Ni₂Mg₃Tb₂ (space group Cmmm); isotropic Eliashberg theory in r2SCAN; superconducting critical temperature T_c (isotropic Migdal–Eliashberg, r2SCAN, with any spin–orbit coupling correction): 0.3 K
Rh₁₅Sc₅B (space group P4/mmm); isotropic Eliashberg theory in r2SCAN; superconducting critical temperature T_c (isotropic Migdal–Eliashberg, r2SCAN, with any spin–orbit coupling correction): 0.9 K
Be₃Ti₅ (space group P4/mmm); isotropic Eliashberg theory in r2SCAN; superconducting critical temperature T_c (isotropic Migdal–Eliashberg, r2SCAN, with any spin–orbit coupling correction): 0.8 K
Ti₅Ge₃ (space group P6₃/mcm); isotropic Eliashberg theory in r2SCAN; superconducting critical temperature T_c (isotropic Migdal–Eliashberg, r2SCAN, with any spin–orbit coupling correction): 0.0 K
GaCuBa (space group P2₁3); isotropic Eliashberg theory in r2SCAN; superconducting critical temperature T_c (isotropic Migdal–Eliashberg, r2SCAN, with any spin–orbit coupling correction): 0.0 K
Sc3AsTe2 (space group R-3m), spin-orbit: if heavy; Eliashberg theory (on r2SCAN's linear response, with PBEsol's spin-orbit correction); superconducting critical temperature T_c (isotropic Migdal–Eliashberg, r2SCAN, with any spin–orbit coupling correction): 0.0 K; T_c (anisotropic Eliashberg, r2SCAN, any SOC correction included): 0.0 K; λ_ep: 0.33; Allen-Dynes logarithmic average frequency ω_ln (r2SCAN, any SOC correction included): 16.5 meV; Sommerfeld coefficient γ (r2SCAN, SOC-corrected where applicable): 13.66 mJ/(mol K²); r2SCAN λ⟨ω²⟩ with spin-orbit correction where applied: 127 meV²
Ni₂TiMg₃ (space group Fd3̄m); isotropic Eliashberg theory in r2SCAN; superconducting critical temperature T_c (isotropic Migdal–Eliashberg, r2SCAN, with any spin–orbit coupling correction): 0.0 K
orthorhombic palladium monosilicide; isotropic Eliashberg theory in r2SCAN; superconducting critical temperature T_c (isotropic Migdal–Eliashberg, r2SCAN, with any spin–orbit coupling correction): 0.1 K
GaTi₃O (space group Cmcm), spin-orbit: if heavy; isotropic Eliashberg theory in r2SCAN; superconducting critical temperature T_c (isotropic Migdal–Eliashberg, r2SCAN, with any spin–orbit coupling correction): 2.6 K
Zr₄ScN₄ (space group I4/m); isotropic Eliashberg theory in r2SCAN; superconducting critical temperature T_c (isotropic Migdal–Eliashberg, r2SCAN, with any spin–orbit coupling correction): 10.4 K
TiSc₂N₃ (space group I4/mmm); isotropic Eliashberg theory in r2SCAN; superconducting critical temperature T_c (isotropic Migdal–Eliashberg, r2SCAN, with any spin–orbit coupling correction): 1.3 K
rock-salt InAs (space group Fm-3m); isotropic Eliashberg theory in r2SCAN; superconducting critical temperature T_c (isotropic Migdal–Eliashberg, r2SCAN, with any spin–orbit coupling correction): 8.2 K